First-principles data

GeSb2Se2Te2 (R3m), sheet, 1 layer by optB88-vdW (remark: doubtful) => electron affinity 4.94 eV
MoO3, O-site P (P_O) (site 1 of 3) in a sheet, 8.33% P substitution by DFT-PBEsol (remark: doubtful) => ionization energy 7.56 eV